Calculated properties

Q: What does DFT (LDA) give for Sb-site As (8-fold site) in Zr₂CuSb₃ (P4̄m2) (1/12 substitution)?
A: The density of states within about 0.4 eV of the Fermi level is 0.536 states/eV per atom.

Task: estimate the mTASK result for a neutral Pt antisite on the Si site in Pt₂CaGeSi (P4/nmm) (periodic cell with 30 atoms).
Answer: density of states within about 0.4 eV of the Fermi level 0.401 states/eV per atom

Task: estimate the TM result for a neutral Y vacancy (site 1 of 2) in Ga₁₂AgY₃ (P4/mmm) (periodic cell with 32 atoms).
Answer: density of states within about 0.4 eV of the Fermi level 0.383 states/eV per atom

Task: estimate the hybrid DFT (HSE06) result for Co substituting for Pt (site 5 of 5) in Pt7Cu5 (Pmm2) (14.3% Co).
Answer: density of states within about 0.4 eV of the Fermi level 0.370 states/eV per atom, spin polarisation near the Fermi level -5.69 %, net spin moment of the cell 2.901 μB and largest spin moment on one atom 2.510 μB

Q: What does DFT (PBEsol) give for In₄RhLa₃ (Im3̄m)?
A: The density of states within about 0.4 eV of the Fermi level is 1.076 states/eV per atom and the highest zone-centre vibration of the computed cell is 162.9 cm⁻¹.

Task: estimate the DFT (PBEsol) result for TiRu4Ge3 (I4/mmm).
Answer: density of states within about 0.4 eV of the Fermi level 0.186 states/eV per atom

Task: estimate the optB86b-vdW result for Nb4Rh4AsP3 (Pm).
Answer: density of states within about 0.4 eV of the Fermi level 0.634 states/eV per atom

Q: What does DFT (r2SCAN) give for a neutral Cr-on-Pt antisite (next to 4 Cr and 8 Pt) in CrPt6In (P4/mmm) (32-atom cell)?
A: The density of states within about 0.4 eV of the Fermi level is 0.812 states/eV per atom, the spin polarisation near the Fermi level is 48.87 %, the net spin moment of the cell is 14.61 μB and the largest spin moment on one atom is 3.056 μB.